Calculated properties

Q: What does r²SCAN give for Cd4La3 in Immm?
A: The mean atomic volume is 28.6 Å³/atom.

Q: What does PET-OMat-S (machine-learned potential) give for Co4WAl5 in P4/mmm?
A: The mean atomic volume is 12.4 Å³/atom.

Task: estimate the GGA-PBEsol result for CSi7 in P-4m2.
Answer: mean atomic volume 17.3 Å³/atom

Task: estimate the r2SCAN+D3(BJ) result for Hf2TiTe6 in C2/m (+1% biaxial strain in the (100) plane).
Answer: mean atomic volume 30.7 Å³/atom